[r2SCAN] Heusler GaTiNi₂: theoretical electronic band gap = 0.00 eV
[HSE06] PbAgLa (P6₃mc, no. 186): theoretical electronic band gap = 0.00 eV
[GW (G0W0 from r2SCAN)] rubidium calcium chloride (RbCaCl₃) (R-3c, no. 167): theoretical electronic band gap = 8.62 eV
[HSE06] Li₇Si₂B₃O₁₂ (P-4, no. 81): theoretical electronic band gap = 7.66 eV
[PBE] trirutile-type V₂LiF₆: theoretical electronic band gap = 0.00 eV
[r2SCAN] MnCoK₂O₄ (I-4, no. 82): theoretical electronic band gap = 0.00 eV
[HSE06] vanadium monoxide (VO) (P-62m, no. 189): theoretical electronic band gap = 1.50 eV
[HSE06] LiSi (I41/a): theoretical electronic band gap = 0.22 eV
[HSEsol] lithium selenide (Li₂Se) (P4/nmm, no. 129): theoretical electronic band gap = 3.70 eV
[PBE] IrTiP (Pnma, no. 62): theoretical electronic band gap = 0.00 eV
[HSE06] NaSiAsO5 (C2/c): theoretical electronic band gap = 4.75 eV
[HSE06] TaBiRa₂O₆ (C2, no. 5): theoretical electronic band gap = 3.21 eV